Relaxed structures from a DFT study of the etch step (*N)2(*NH)Si(NH2) + HF(g) + NH3(g) → (*N)2SiF(NH2)···*NH2 + NH3(g) (HF adding across the Si-N back bond (to *NH), with NH3 as the proton's relay) on amorphous Si3N4 with 4.3 NH2 and 4.3 NH per nm²

They can include metastable forms, forms that only their symmetry keeps from distorting, and reference structures, such as a clean host or a free molecule. Many lattices were held, and may come from another functional. Learned potentials proposed many of the starting structures, and made any amorphous part.

A slab (1 F, 29 H, 46 N and 31 Si atoms), relaxed in r2SCAN+rVV10 with the first 39 atoms held:
107
Lattice="10.7284 0 0 0.5929 10.8538 0 0 0 25" pbc="T T F"
H 2.188 4.547 6
H 5.754 2.33 6.18
H 10.494 4.261 6.169
H 3.997 7.335 6.398
H 6.981 8.052 6.418
H 3.483 2.948 6.589
H 6.258 10.457 6.727
H 5.228 4.859 6.786
Si 1.007 4.577 6.898
H 1.956 8.568 7.009
H 10.335 1.802 7.179
N 3.734 6.919 7.282
Si 5.192 1.868 7.478
N 3.711 2.662 7.536
N 8.811 6.255 7.483
H 2.967 10.382 7.474
N 5.474 0.144 7.553
H 8.732 0.884 7.606
H 11.187 8.916 7.608
N 0.959 6.191 7.706
Si 7.428 7.49 7.714
N 8.138 0.096 7.828
Si 4.791 5.75 7.882
Si 2.231 7.385 7.867
N 10.335 8.554 8.019
N 1.193 3.546 8.275
Si 10.277 6.88 8.401
N 3.258 10.443 8.433
Si 10.619 2.415 8.501
N 6.178 6.616 8.522
Si 6.697 0.455 8.707
N 6.376 2.136 8.839
Si 2.889 3.427 8.774
Si 9.291 9.658 8.783
Si 8.696 4.95 8.914
N 7.897 8.588 8.904
N 9.094 3.269 8.985
N 3.942 4.813 9.137
N 2.371 7.853 9.543
Si 2.206 0.773 9.624
N 0.483 1.077 9.583
Si 3.514 9.245 9.624
Si 7.539 2.997 9.772
N 9.825 5.936 9.776
N 7.283 4.706 9.917
N 3.059 2.229 10.007
N 5.034 8.66 10.068
Si 6.73 8.956 10.146
Si 6.476 6.21 10.214
N 7.017 10.667 10.306
N 9.574 10.425 10.415
Si 3.976 5.044 10.843
N 3.298 10.502 10.824
Si 10.511 0.115 10.96
Si 1.946 7.016 11.108
N 7.172 7.574 11.117
N 8.118 2.148 11.162
Si 7.714 0.433 11.257
N 2.343 5.296 11.283
N 5.069 6.253 11.255
Si 10.043 5.633 11.427
Si 3.654 2.37 11.644
N 4.657 3.701 11.611
Si 4.68 7.896 11.634
N 10.603 4.013 11.761
N 11.092 6.937 11.813
N 0.844 9.531 11.777
Si 9.53 2.668 12.158
N 3.017 7.926 12.152
N 10.522 1.242 12.302
Si 4.197 10.567 12.294
N 4.555 1.106 12.37
H 5.301 3.875 12.371
Si 1.504 4.198 12.396
N 8.659 5.774 12.417
N 2.23 2.616 12.605
N 5.222 9.212 12.623
Si 7.846 7.243 12.656
Si 10.614 8.366 12.661
Si 2.09 9.232 12.939
N 7.289 0.31 12.951
H 8.613 5.069 13.144
N 8.982 8.444 13.077
Si 1.265 1.33 13.273
H 8.6 9.363 13.316
N 2.849 10.71 13.391
H 8.056 0.715 13.5
Si 5.81 1.007 13.514
H 5.452 9.028 13.593
N 8.806 2.961 13.691
H 7.82 3.187 13.747
H 6.041 6.351 13.937
N 6.715 7.105 13.95
N 1.612 4.914 13.957
H 1.348 5.886 14.038
N 0.944 8.592 14.03
N 5.956 2.569 14.25
H 5.041 2.971 14.439
H 9.366 3.339 14.443
F 5.342 0.035 14.715
H 1.246 4.363 14.723
N 0.73 1.852 14.831
H 1.088 7.964 14.805
H 7.058 7.265 14.886
H 6.473 2.58 15.123
H 10.653 1.345 15.181
H 1.451 1.834 15.544

A slab (1 F, 29 H, 46 N and 31 Si atoms), relaxed in r2SCAN+rVV10 with the first 39 atoms held:
107
Lattice="10.7284 0 0 0.5929 10.8538 0 0 0 25" pbc="T T F"
H 2.188 4.547 6
H 5.754 2.33 6.18
H 10.494 4.261 6.169
H 3.997 7.335 6.398
H 6.981 8.052 6.418
H 3.483 2.948 6.589
H 6.258 10.457 6.727
H 5.228 4.859 6.786
Si 1.007 4.577 6.898
H 1.956 8.568 7.009
H 10.335 1.802 7.179
N 3.734 6.919 7.282
Si 5.192 1.868 7.478
N 3.711 2.662 7.536
N 8.811 6.255 7.483
H 2.967 10.382 7.474
N 5.474 0.144 7.553
H 8.732 0.884 7.606
H 11.187 8.916 7.608
N 0.959 6.191 7.706
Si 7.428 7.49 7.714
N 8.138 0.096 7.828
Si 4.791 5.75 7.882
Si 2.231 7.385 7.867
N 10.335 8.554 8.019
N 1.193 3.546 8.275
Si 10.277 6.88 8.401
N 3.258 10.443 8.433
Si 10.619 2.415 8.501
N 6.178 6.616 8.522
Si 6.697 0.455 8.707
N 6.376 2.136 8.839
Si 2.889 3.427 8.774
Si 9.291 9.658 8.783
Si 8.696 4.95 8.914
N 7.897 8.588 8.904
N 9.094 3.269 8.985
N 3.942 4.813 9.137
N 2.371 7.853 9.543
Si 2.208 0.772 9.625
N 0.485 1.074 9.58
Si 3.514 9.247 9.627
Si 7.54 2.997 9.781
N 9.815 5.95 9.772
N 7.286 4.707 9.921
N 3.056 2.228 10.004
N 5.035 8.664 10.072
Si 6.731 8.959 10.147
Si 6.475 6.21 10.214
N 7.025 10.669 10.304
N 9.584 10.422 10.414
Si 3.981 5.038 10.846
N 3.299 10.503 10.831
Si 10.525 0.105 10.96
Si 1.947 7.009 11.11
N 7.169 7.576 11.119
N 8.13 2.149 11.181
Si 7.728 0.424 11.254
N 2.347 5.289 11.294
N 5.068 6.254 11.254
Si 10.026 5.637 11.414
Si 3.648 2.373 11.643
N 4.657 3.699 11.612
Si 4.685 7.898 11.637
N 10.588 4.016 11.691
N 11.09 6.92 11.822
N 0.846 9.517 11.78
Si 9.568 2.659 12.144
N 3.021 7.917 12.154
N 10.54 1.232 12.301
Si 4.211 10.572 12.303
N 4.557 1.116 12.364
H 5.239 3.83 12.435
Si 1.464 4.175 12.357
N 8.657 5.764 12.421
N 2.213 2.623 12.599
N 5.224 9.211 12.631
Si 7.84 7.231 12.656
Si 10.619 8.354 12.668
N 7.265 0.273 12.93
Si 2.096 9.22 12.939
H 8.485 5.007 13.072
N 8.984 8.421 13.081
Si 1.283 1.308 13.314
H 8.585 9.331 13.314
N 2.856 10.691 13.398
Si 5.848 1.115 13.489
H 8.047 0.468 13.556
H 5.475 9.035 13.598
N 9.058 3.121 13.755
H 6.039 6.327 13.907
N 6.704 7.089 13.946
H 7.102 3.082 13.965
N 1.283 4.778 13.982
H 1.01 5.753 14.04
N 0.953 8.574 14.03
N 6.17 2.681 14.072
H 9.756 3.747 14.157
H 8.98 2.345 14.406
H 2.105 4.64 14.561
F 5.32 0.271 14.755
H 1.095 7.953 14.81
N 0.827 1.628 14.937
H 7.074 7.182 14.883
H 5.752 2.943 14.954
H 0.744 2.596 15.218
H 1.355 1.105 15.623

A slab (1 F, 32 H, 47 N and 31 Si atoms), relaxed in r2SCAN+rVV10 with the first 39 atoms held:
111
Lattice="10.7284 0 0 0.5929 10.8538 0 0 0 25" pbc="T T F"
H 2.188 4.547 6
H 5.754 2.33 6.18
H 10.494 4.261 6.169
H 3.997 7.335 6.398
H 6.981 8.052 6.418
H 3.483 2.948 6.589
H 6.258 10.457 6.727
H 5.228 4.859 6.786
Si 1.007 4.577 6.898
H 1.956 8.568 7.009
H 10.335 1.802 7.179
N 3.734 6.919 7.282
Si 5.192 1.868 7.478
N 3.711 2.662 7.536
N 8.811 6.255 7.483
H 2.967 10.382 7.474
N 5.474 0.144 7.553
H 8.732 0.884 7.606
H 11.187 8.916 7.608
N 0.959 6.191 7.706
Si 7.428 7.49 7.714
N 8.138 0.096 7.828
Si 4.791 5.75 7.882
Si 2.231 7.385 7.867
N 10.335 8.554 8.019
N 1.193 3.546 8.275
Si 10.277 6.88 8.401
N 3.258 10.443 8.433
Si 10.619 2.415 8.501
N 6.178 6.616 8.522
Si 6.697 0.455 8.707
N 6.376 2.136 8.839
Si 2.889 3.427 8.774
Si 9.291 9.658 8.783
Si 8.696 4.95 8.914
N 7.897 8.588 8.904
N 9.094 3.269 8.985
N 3.942 4.813 9.137
N 2.371 7.853 9.543
Si 2.26 0.792 9.618
N 0.54 1.14 9.563
Si 3.489 9.26 9.632
Si 7.496 3.032 9.837
N 9.796 5.968 9.781
N 7.275 4.743 9.889
N 3.078 2.257 9.994
N 4.983 8.631 10.008
Si 6.644 8.918 10.044
Si 6.429 6.205 10.219
N 7.102 10.534 10.341
N 9.643 10.526 10.315
Si 3.932 5.085 10.825
N 3.415 10.555 10.817
Si 10.52 0.274 10.895
Si 1.974 7.051 11.098
N 7.029 7.597 11.112
N 5.014 6.278 11.245
N 2.306 5.329 11.287
Si 10.016 5.746 11.436
N 7.794 2.468 11.457
Si 8.421 10.341 11.518
Si 3.661 2.445 11.615
N 4.646 3.782 11.594
Si 4.727 7.938 11.624
N 0.956 9.687 11.618
N 0.385 7.037 11.748
N 10.505 4.114 11.793
N 3.042 7.979 12.139
N 4.736 1.266 12.247
N 10.489 1.36 12.271
Si 9.429 2.767 12.27
Si 4.378 10.704 12.269
Si 1.426 4.232 12.359
Si 10.633 8.558 12.39
N 8.967 8.858 12.354
Si 6.459 1.764 12.545
H 5.119 3.987 12.474
N 8.708 6.018 12.5
N 2.221 2.699 12.566
Si 7.912 7.517 12.576
N 5.258 9.279 12.602
Si 2.152 9.35 12.814
N 7.381 0.381 12.898
Si 1.279 1.391 13.235
H 8.569 5.326 13.228
N 2.928 10.816 13.325
H 5.706 9.125 13.498
N 6.21 2.905 13.805
H 7.864 10.711 13.774
N 9.067 3.211 13.915
N 0.879 8.734 13.867
N 1.284 4.815 14.002
H 0.835 5.722 14.078
N 7.102 7.63 14.071
H 7.031 3.377 14.167
H 9.849 3.712 14.329
H 1.066 7.922 14.445
H 8.81 2.443 14.526
H 5.554 2.644 14.528
H 2.161 4.851 14.512
H 6.727 6.818 14.537
H 7.341 8.39 14.711
N 0.857 1.672 14.902
H 0.734 2.658 15.118
H 10.654 9.767 15.111
F 7.771 10.04 15.418
H 9.952 0.485 15.516
H 1.605 1.319 15.492
H 8.946 10.273 15.585
N 10.142 10.42 15.742
H 10.393 10.203 16.7

A slab (1 F, 32 H, 47 N and 31 Si atoms), relaxed in r2SCAN+rVV10 with the first 39 atoms held:
111
Lattice="10.7284 0 0 0.5929 10.8538 0 0 0 25" pbc="T T F"
H 2.188 4.547 6
H 5.754 2.33 6.18
H 10.494 4.261 6.169
H 3.997 7.335 6.398
H 6.981 8.052 6.418
H 3.483 2.948 6.589
H 6.258 10.457 6.727
H 5.228 4.859 6.786
Si 1.007 4.577 6.898
H 1.956 8.568 7.009
H 10.335 1.802 7.179
N 3.734 6.919 7.282
Si 5.192 1.868 7.478
N 3.711 2.662 7.536
N 8.811 6.255 7.483
H 2.967 10.382 7.474
N 5.474 0.144 7.553
H 8.732 0.884 7.606
H 11.187 8.916 7.608
N 0.959 6.191 7.706
Si 7.428 7.49 7.714
N 8.138 0.096 7.828
Si 4.791 5.75 7.882
Si 2.231 7.385 7.867
N 10.335 8.554 8.019
N 1.193 3.546 8.275
Si 10.277 6.88 8.401
N 3.258 10.443 8.433
Si 10.619 2.415 8.501
N 6.178 6.616 8.522
Si 6.697 0.455 8.707
N 6.376 2.136 8.839
Si 2.889 3.427 8.774
Si 9.291 9.658 8.783
Si 8.696 4.95 8.914
N 7.897 8.588 8.904
N 9.094 3.269 8.985
N 3.942 4.813 9.137
N 2.371 7.853 9.543
Si 2.259 0.793 9.618
N 0.54 1.147 9.573
Si 3.486 9.26 9.632
Si 7.493 3.032 9.845
N 9.798 5.967 9.784
N 7.272 4.742 9.886
N 3.086 2.256 9.986
N 4.978 8.631 10.02
Si 6.641 8.91 10.04
Si 6.427 6.202 10.219
N 7.096 10.527 10.328
N 9.639 10.542 10.317
Si 3.933 5.091 10.825
N 3.41 10.554 10.815
Si 10.519 0.284 10.908
Si 1.972 7.058 11.105
N 7.046 7.583 11.094
N 5.012 6.285 11.249
N 2.306 5.335 11.279
Si 10.024 5.742 11.435
N 7.783 2.481 11.479
Si 8.409 10.335 11.505
Si 3.669 2.45 11.601
N 4.66 3.789 11.6
Si 4.712 7.942 11.635
N 0.954 9.686 11.603
N 10.511 4.115 11.82
N 0.385 7.04 11.764
N 4.735 1.263 12.211
N 3.031 7.988 12.153
N 10.497 1.362 12.302
Si 9.419 2.759 12.3
N 8.955 8.859 12.349
Si 4.376 10.705 12.261
Si 1.437 4.242 12.366
Si 10.622 8.569 12.388
N 2.236 2.71 12.548
H 5.105 4.027 12.484
N 8.689 5.996 12.481
Si 6.451 1.751 12.562
Si 7.906 7.509 12.565
N 5.265 9.28 12.605
Si 2.137 9.367 12.821
N 7.349 0.354 12.886
Si 1.31 1.415 13.249
N 2.932 10.823 13.325
H 8.844 5.564 13.383
H 5.672 9.156 13.525
H 7.703 10.636 13.705
N 6.133 2.781 13.917
N 0.838 8.809 13.871
N 8.994 2.968 13.972
N 1.371 4.834 14.006
H 0.87 5.709 14.116
N 7.134 7.556 14.071
H 8.482 3.816 14.182
H 5.277 2.514 14.388
H 2.284 4.947 14.438
H 6.604 6.783 14.442
H 6.892 2.813 14.584
H 9.801 2.907 14.587
H 0.976 8.071 14.551
H 9.053 0.786 14.675
H 7.212 8.365 14.697
H 10.372 10.155 14.833
N 0.928 1.817 14.893
H 1.121 2.797 15.096
F 7.438 9.959 15.339
N 9.719 10.818 15.284
H 8.654 10.369 15.391
H 1.442 1.239 15.548
H 9.531 0.268 16.162

A slab (1 F, 32 H, 47 N and 31 Si atoms), relaxed in r2SCAN+rVV10 with the first 39 atoms held:
111
Lattice="10.7284 0 0 0.5929 10.8538 0 0 0 25" pbc="T T F"
H 2.188 4.547 6
H 5.754 2.33 6.18
H 10.494 4.261 6.169
H 3.997 7.335 6.398
H 6.981 8.052 6.418
H 3.483 2.948 6.589
H 6.258 10.457 6.727
H 5.228 4.859 6.786
Si 1.007 4.577 6.898
H 1.956 8.568 7.009
H 10.335 1.802 7.179
N 3.734 6.919 7.282
Si 5.192 1.868 7.478
N 3.711 2.662 7.536
N 8.811 6.255 7.483
H 2.967 10.382 7.474
N 5.474 0.144 7.553
H 8.732 0.884 7.606
H 11.187 8.916 7.608
N 0.959 6.191 7.706
Si 7.428 7.49 7.714
N 8.138 0.096 7.828
Si 4.791 5.75 7.882
Si 2.231 7.385 7.867
N 10.335 8.554 8.019
N 1.193 3.546 8.275
Si 10.277 6.88 8.401
N 3.258 10.443 8.433
Si 10.619 2.415 8.501
N 6.178 6.616 8.522
Si 6.697 0.455 8.707
N 6.376 2.136 8.839
Si 2.889 3.427 8.774
Si 9.291 9.658 8.783
Si 8.696 4.95 8.914
N 7.897 8.588 8.904
N 9.094 3.269 8.985
N 3.942 4.813 9.137
N 2.371 7.853 9.543
N 0.543 1.136 9.55
Si 2.265 0.798 9.609
Si 3.477 9.261 9.636
Si 7.493 3.038 9.833
N 9.807 5.949 9.788
N 7.269 4.743 9.881
N 3.081 2.261 9.993
N 4.977 8.649 10.021
Si 6.637 8.92 10.033
Si 6.423 6.205 10.219
N 7.1 10.535 10.339
N 9.643 10.539 10.309
Si 3.915 5.095 10.822
N 3.413 10.566 10.808
Si 10.539 0.255 10.882
Si 1.958 7.065 11.115
N 7.019 7.603 11.093
N 5.004 6.283 11.234
N 2.293 5.336 11.296
N 7.8 2.487 11.47
Si 10.002 5.759 11.462
Si 8.422 10.347 11.501
Si 3.66 2.455 11.612
N 4.652 3.791 11.587
Si 4.717 7.939 11.627
N 0.96 9.671 11.598
N 11.093 7.056 11.752
N 10.488 4.126 11.896
N 3.039 7.99 12.15
N 4.735 1.266 12.233
N 10.521 1.351 12.247
Si 9.452 2.735 12.23
Si 4.37 10.703 12.255
Si 1.436 4.27 12.43
Si 10.619 8.577 12.419
N 8.939 8.88 12.358
H 5.097 4.036 12.466
N 8.667 6.026 12.478
Si 6.436 1.794 12.551
N 2.238 2.718 12.574
Si 7.888 7.524 12.554
N 5.277 9.281 12.614
Si 2.128 9.351 12.838
N 7.392 0.415 12.891
Si 1.314 1.402 13.226
H 8.571 5.477 13.338
N 2.938 10.816 13.317
H 5.412 9.063 13.595
H 7.8 10.667 13.682
N 6.193 2.843 13.87
N 0.845 8.803 13.872
N 9.084 2.823 14.004
N 1.377 4.851 14.046
N 7.026 7.506 14.044
H 8.437 2.068 14.241
H 6.75 3.633 14.202
H 0.692 5.548 14.341
H 5.33 2.747 14.383
H 8.664 3.73 14.405
H 9.986 2.577 14.493
H 2.271 5.078 14.468
H 7.119 6.619 14.544
H 0.922 8.051 14.548
H 7.165 8.276 14.684
N 0.831 1.837 14.836
F 7.896 4.883 14.877
H 1.326 2.642 15.204
H 0.821 1.076 15.504
H 9.282 5.983 15.517
H 9.691 7.559 15.638
N 10.071 6.618 15.679
H 10.373 6.474 16.638
